First-principles data

## Co2Sn3Te3 in R-3, rhombohedral, (01-12) slab, top layer a half-occupied layer of Sn, then Te, from the bulk band edges
HSE06 results
VBM depth below vacuum: 4.70 eV